Simulation summary

Compound & Space group & Case & Theory & Calculated minimum vertical band gap [eV] & expt. \\
\hline
Ag$_2$GeSTe$_2$ (010) surface & #36 & film thickness 3.6 Å & HSE12s & 2.346 & - \\
CdS (11$\bar{2}$0) surface & #160 & film thickness 6.2 Å & HSEsol & 2.779 & bulk CdS (wurtzite, P63mc): band gap 2.42 eV (at Γ) \\
LiCaAs (001) surface & #62 & film thickness 15.7 Å & HISS & 1.381 & - \\
RbAuSeS2 & C2/c & - & sX-LDA & 2.193 & - \\